First-principles data

Q: What does r2SCAN+U give for CrSrCsO₄ in P2₁/m?
A: The volume is 19.6 Å³ per atom.

Q: What does r²SCAN give for In₂Ca₄N in I4₁/amd?
A: The reflectance (450 nm) is 44 %, the reflectance (550 nm) is 45 %, the reflectance (633 nm) is 51 % and the reflectance (650 nm) is 50 %.

Task: estimate the r²SCAN result for MnPdCu2 in P4/mmm.
Answer: interband ε2 (0.5 eV) 66, interband ε2 (0.75 eV) 30, interband ε2 (1 eV) 26, interband ε2 (1.25 eV) 32, interband ε2 (1.5 eV) 25 and interband ε2 (2 eV) 22

Task: estimate the r²SCAN result for Ag₄BaLi₈ in I4/mmm.
Answer: mean Bader basin volume (Li) 4.3 Å³, mean Bader basin volume (Ba) 32.8 Å³ and mean Bader basin volume (Ag) 48.8 Å³